Simulation summary

## Zr-Ta-Fe compound Zr2Ta3Fe (No. 166)
r²SCAN results
nearest-neighbour Ta–Fe distance: 2.63 Å
nearest-neighbour Zr–Ta distance: 3.06 Å

## magnesium phosphide MgP4 (No. 92)
r²SCAN results
bulk modulus K: 63 GPa

## MnNi2Pd8 (C2/m)
r²SCAN results
atomic volume: 14.3 Å3/atom

## Cr-Ni-Ir compound Cr2NiIr9 (No. 123)
r²SCAN results
avg. Bader vol. (Cr): 8.7 Å^3
avg. Bader vol. (Ni): 9.6 Å^3
avg. Bader vol. (Ir): 15.2 Å^3

## potassium lithium magnesium sulfide KLiMgS2 (No. 119)
HSE06 results
calculated band gap: 4.16 eV

## Cs2LiGaP2 (Ibam)
r2SCAN with spin–orbit coupling results
valence-band spin splitting Δ_v: 0.00 meV
valence-band spin-splitting coefficient α: 0.00 eV Å
conduction-band spin splitting: 0.00 meV
linear spin-splitting coefficient of the conduction band: 0.00 eV Å

## DyRh3B (Pm-3m)
r²SCAN results
elastic tensor component C11: 368 GPa
elastic tensor component C12: 111 GPa
elastic tensor component C44: 76.5 GPa

## SnSb2F8 (C2/m)
r2SCAN+rVV10 shifted to the HSE06 gap results
principal index of refraction at λ = 589 nm with vibration direction 39° from c: 1.73
refractive index for 589 nm light polarised parallel to the b-axis: 1.79
n (λ = 589 nm, E at 25° to a): 1.83

## Ba-Sr-Ca compound Ba3Sr3Ca8 (No. 12)
r²SCAN results
per-atom electron population of the occupied Ba(5p) states: 6.0
occupied Ba 5p band center relative to the valence band maximum: -14.54 eV

## Ca-Zn-Al compound Ca2Zn3Al (No. 69)
r²SCAN results
R(450 nm): 59 %
R(550 nm): 67 %
R(633 nm): 72 %
R(650 nm): 76 %

## La-Ru-Ga compound LaRuGa4 (No. 63)
r²SCAN results
partial DOS of La 5d states at E_F per eV and La atom: 0.48
partial DOS of La 4f states at E_F per eV and La atom: 0.078
partial DOS of Ru 4d states at E_F per eV and Ru atom: 0.79
partial DOS of Ga 4s states at E_F per eV and Ga atom: 0.035
partial DOS of Ga 4p states at E_F per eV and Ga atom: 0.26

## C5H4N4S (No. 72)
r2SCAN+rVV10 results
c-axis hole effective mass: 11 mₑ
hole effective mass along the a axis: 13 mₑ
hole mass along the b-axis: 34 mₑ